Computed values

gaseous (3-aminopropyl)triethoxysilane (APTES), C atom (bonded to 2 H, O and C; one of 3 alike), one molecule in free space by PBEsol ΔSCF on r2SCAN+rVV10 geometries => C 1s binding energy (referenced to the vacuum level, calibrated to one measured line) 291.83 eV, C 1s CLS relative to C coordinated to 4 H in an isolated CH4 molecule 0.99 eV